Compound  Space group  Case  Functional  N(E) within ~0.2 eV of E_F [states/eV per atom]
Cu2CdGeSeTe3  No. 8  +1.5% (001) biaxial strain  optB86b-vdW  0.052